Calculated properties

Task: estimate the r2SCAN meta-GGA result for PbFCl-type praseodymium oxychloride.
Answer: Pr–O nearest-neighbor distance 2.37 Å and Pr–Cl nearest-neighbor distance 3.10 Å

Q: What does r2SCAN+rVV10 give for HgCd3Te4 (P-43m)?
A: The Cd–Te nearest-neighbor distance is 2.82 Å and the Hg–Te nearest-neighbor distance is 2.83 Å.

Q: What does r2SCAN+rVV10 give for low-temperature germanium disulfide (#43)?
A: The Ge–S nearest-neighbor distance is 2.22 Å.

Q: What does r2SCAN+rVV10 give for Tl3SnCl7 (#8)?
A: The Sn–Cl nearest-neighbor distance is 2.44 Å and the Tl–Cl nearest-neighbor distance is 2.82 Å.

Task: estimate the r2SCAN+rVV10 result for Ag3SbBr8 (R-3m).
Answer: Ag–Br nearest-neighbor distance 2.67 Å and Sb–Br nearest-neighbor distance 2.74 Å

Q: What does r2SCAN+U give for Mg2V3O8 (#12)?
A: The V–O nearest-neighbor distance is 1.83 Å and the Mg–O nearest-neighbor distance is 2.04 Å.

Q: What does r2SCAN+rVV10 give for Ta2CSeS (#156)?
A: The Ta–C nearest-neighbor distance is 2.22 Å, the Ta–S nearest-neighbor distance is 2.49 Å and the Ta–Se nearest-neighbor distance is 2.61 Å.

Task: estimate the r2SCAN meta-GGA result for SrRu2O8 (#148).
Answer: Ru–O nearest-neighbor distance 1.72 Å and Sr–O nearest-neighbor distance 2.53 Å

Q: What does r2SCAN meta-GGA give for In2O(PO4) (#2)?
A: The P–O nearest-neighbor distance is 1.53 Å and the In–O nearest-neighbor distance is 2.12 Å.

Task: estimate the r2SCAN+U result for SrFe3O(PO4)3 (P21/m).
Answer: P–O nearest-neighbor distance 1.51 Å, Fe–O nearest-neighbor distance 1.87 Å and Sr–O nearest-neighbor distance 2.51 Å

Q: What does r2SCAN+U give for CaV4O9 (#85)?
A: The V–O nearest-neighbor distance is 1.61 Å and the Ca–O nearest-neighbor distance is 2.42 Å.

Task: estimate the r2SCAN+U result for V2SiO5 (#70).
Answer: Si–O nearest-neighbor distance 1.62 Å and V–O nearest-neighbor distance 1.97 Å

Q: What does r2SCAN+rVV10 give for NaCu2PaCl8 (#2)?
A: The Cu–Cl nearest-neighbor distance is 2.24 Å, the Pa–Cl nearest-neighbor distance is 2.55 Å and the Na–Cl nearest-neighbor distance is 2.66 Å.

Q: What does r2SCAN meta-GGA give for Magnéli phase V8O15?
A: The V–O nearest-neighbor distance is 1.72 Å.

Task: estimate the r2SCAN meta-GGA result for Sr6HfO8 (#225).
Answer: Hf–O nearest-neighbor distance 2.13 Å and Sr–O nearest-neighbor distance 2.53 Å

Q: What does r2SCAN meta-GGA give for cobalt sulfarsenide (CoAsS) (#31)?
A: The Co–S nearest-neighbor distance is 2.25 Å and the Co–As nearest-neighbor distance is 2.32 Å.